Simulation summary

| compound | space group | system | theory | remark | result |
|---|---|---|---|---|---|
| Cd₂SeS | Cm | - | r2SCAN+rVV10+SOC | doubtful: it includes the strain energy of another functional's geometry | E_form -0.78 eV per atom |
| CoPdNiSi₆ | Imm2 | - | MACE-MPA-0 (machine-learned potential) | - | lowest optical-branch frequency at the BZ center (negative for an imaginary mode) 78.78 cm^-1 |
| Tl₃AsSe₂S | Cm | - | RPBE | doubtful: it includes the strain energy of another functional's geometry | mixing energy relative to Tl₃AsSe₃ and Tl₃AsS₃ in the R3m structure 4.801 meV per atom |
| LuGaO₃ | R3c | (112̄0) face, film thickness 8.1 Å | r2SCAN+D3(BJ) | - | electron affinity χ 3.56 eV |